DFT results

Q: What does r2SCAN on r2SCAN+rVV10 geometries give for a free-standing wurtzite (P6_3mc) GaN(0001) slab with 7 cation layers (2×2 cell of 35 Å², terminated by 3 OH⁻ (positive face) and 3 H⁺ (negative face), with 1 Ga replaced by Y in the middle layers) (remark: not checked against measurements; sensitive to the arrangement of H; its sign can depend on which middle layer the dopants took)?
A: The dopant-induced shift in the vacuum-level step ΔE_vac (P+ surface minus P− surface) is -0.11 eV.

Q: What does r2SCAN ΔSCF on r2SCAN+rVV10 geometries give for a surface O atom (bonded to 2 Ti, and to Si of the adsorbate; 0.9 Å below the adsorbate-free surface's top heavy atom) beside intact adsorbed SiH2Cl2 on hydroxylated (001) surface of anatase TiO2 with 4.7 terminal OH groups per nm² (surface coverage 0.78 nm⁻²) (remark: its lab check passed, but had no case like this; the real surface's full reconstruction is left out; partly dissociated, with a bond stretched by over 18%)?
A: The O 1s binding energy (referenced to the vacuum level of the adsorbate-free surface, calibrated to one measured line) is 536.83 eV, the oxygen 1s core-electron binding energy shift (ΔCEBE) from the same level in the substrate is 1.18 eV, the ΔBE_initial(O 1s) vs. substrate peak is 0.37 eV and the final-state relaxation term in BE(O 1s) − BE(substrate O 1s) is 0.81 eV.

Q: What does r2SCAN+rVV10 on rescaled rev-vdW-DF2 geometries give for Pt in place of one Mo atom 1.7 Å below the Si-terminated hexagonal MoSi2(10-11) surface (remark: the same calculation in rev-vdW-DF2 missed its lab check on pure metals)?
A: The substitution energy E_sub (Pt on the Mo site, elemental solid reference states) is 0.45 eV and the ΔE_seg (this site minus the equivalent site at 4.6 Å depth) is -0.89 eV.

Q: What does HISS give for interstitial-type O defect near the interface of an orthorhombic Hf0.5Zr0.5O2(100) layer on non-crystalline SiO2 (3.0 Å into the orthorhombic Hf0.5Zr0.5O2 from interface 2, bonded to 1 Hf + 2 Zr at charge +1, bonded to 1 Hf + 2 Zr at charge -2) (remark: one site in one model; includes a wider rearrangement of the stack; the defect moves or rebonds away from this site; its depth differs with its charge; the same calculation in HSE06 missed its lab check)?
A: The Hubbard U of the defect level, U_eff, with q = 0 as the middle charge state is 1.85 eV.

Task: estimate the HSE result for an Au substitutional on Ga in GaAs (gallium arsenide) (charge +1, spin 3/2, about C3v symmetry, nucleus: As with 4 Ga at 2.45 to 2.46 Å, 6.17 Å from the atom with the most spin, mean of 3 alike) (remark: the ground state is unsure).
Answer: arsenic-75 quadrupolar coupling constant CQ 11.4 MHz, EFG asymmetry parameter η 0.55, N↑ − N↓ in the atom's Voronoi cell 0.039 electrons, l = 0 projected spin population in the atom's PAW sphere 0.002 electrons and integrated p spin density inside the atomic PAW sphere 0.022 electrons

Task: estimate the PBE0-D3(BJ)//ωB97X-D3(BJ) result for gaseous ScEt2(OH) (name: diethyl(hydroxo)scandium) (remark: not checked against measurements).
Answer: vertical ionisation energy (VIE) 7.74 eV, adiabatic ionization potential 7.15 eV, AEA with rearrangement upon electron attachment 0.39 eV and VDE of the rearranged anion 0.78 eV

Q: What does transition-state theory on r2SCAN+rVV10 give for the reaction Si-H* + Al(OiPr)3 → Si-Al(OiPr)2* + iPrOH (ligand exchange on a hydrogen-ended surface) on Si(100)-2×1 fully terminated by H–Si–Si–H dimers (1.18 nm² surface cell) (remark: not checked against measurements; crowded by its periodic images; the products lie above the transition state)?
A: The decadic logarithm of the unimolecular rate constant (s⁻¹) for reaction of the adsorbed complex at 100 °C is 2.2, the decadic logarithm of the unimolecular rate constant (s⁻¹) for reaction of the adsorbed complex at 200 °C is 4.5, the decadic logarithm of the unimolecular rate constant (s⁻¹) for reaction of the adsorbed complex at 300 °C is 6.0 and the decadic logarithm of the unimolecular rate constant (s⁻¹) for reaction of the adsorbed complex at 400 °C is 7.0.

Task: estimate the r2SCAN on r2SCAN+rVV10 geometries result for glassy MgAl2O4 (5 cells, 105 atoms per cell) (remark: a learned potential made the glass).
Answer: computed median Γ-point band gap including tail states 4.06 eV